Computed values

| compound | space group | case | theory | remark | result |
|---|---|---|---|---|---|
| m-HfO₂ | - | N_O–Ta_Hf complex, on the O site with 4 Hf neighbours at a mean 2.20 Å, net spin 1 μB at charge -1 and 2 μB at charge -2 | DD-r²SCAN | the pair isn't bound at some charges; such values missed their lab check | vertical defect-to-conduction-band transition energy, initial charge -2 1.45 eV |
| low quartz (SiO₂) | - | V_O–Hᵢ complex, net spin 1 μB at charge 0 and 0 μB at charge -1, in a metastable form at charge 0 | r²SCAN | one charge is never the lowest (negative U); such energies were too low in their lab check | vertical defect-to-conduction-band transition energy, initial charge -1 4.35 eV; photon energy of vertical emission on hole capture at charge -1, if radiative 2.26 eV |
| beta-Si₃N₄ | - | Al_Si–C_Si complex, net spin 0 μB at charge -1 and 1 μB at charge -2 | r²SCAN | the pair isn't bound at some charges; such energies were too low in their lab check | vertical defect-to-conduction-band transition energy, initial charge -2 2.30 eV; photon energy of vertical emission on hole capture at charge -2, if radiative 2.69 eV |
| hexagonal La₂O₃ | - | vanadium atom occupying a La lattice site, net spin 2 μB at charge 0 and 3 μB at charge -1 | r²SCAN | such energies were too low in their lab check | vertical defect-to-conduction-band transition energy, initial charge -1 2.60 eV |
| bixbyite In2O3 | Ia-3 | vacancy of In next to a vacancy of O, on the In site with 6 O neighbours at a mean 2.19 Å, net spin 2 μB at charge +3 and 1 μB at charge +2 | HSE06 | the same atoms are lower as another defect; the host also self-traps holes; such energies were too low in their lab check | vertical absorption energy for exciting a valence band electron to the defect at charge +3 1.42 eV |
| anatase TiO₂ | I4₁/amd | Fe_Ti defect, net spin 4 μB at charge +2 and 3 μB at charge +1 | DD-r²SCAN | the same atoms are lower as another defect; the spin is unsure; the host also self-traps holes; such values missed their lab check | vertical absorption energy for exciting a valence band electron to the defect at charge +2 2.16 eV |
| alpha-Al₂O₃ | - | W_Al defect, net spin 3 μB at charge 0 and 2 μB at charge -1 | HSE06 | a lower electronic state was found; a lower state was found; such energies were too low in their lab check | vertical defect-to-conduction-band transition energy, initial charge -1 2.42 eV; photon energy of vertical emission on hole capture at charge -1, if radiative 5.69 eV |
| HfZrO₄ | Pc | Nᵢ defect, net spin 0 μB at charge +3 and 1 μB at charge +2, in a metastable form at charge +3 | r²SCAN | a lower electronic state was found; the host also self-traps holes; such energies were too low in their lab check | vertical absorption energy for exciting a valence band electron to the defect at charge +3 1.70 eV |
| 4H-SiC | - | Ge_Si–V_C complex, on the hexagonal site of Si and the quasi-cubic site of C, net spin 1 μB at charge -1 and 0 μB at charge -2 | HISS | such values missed their lab check | vertical defect-to-conduction-band transition energy, initial charge -2 1.27 eV; photon energy of vertical emission on hole capture at charge -2, if radiative 2.41 eV |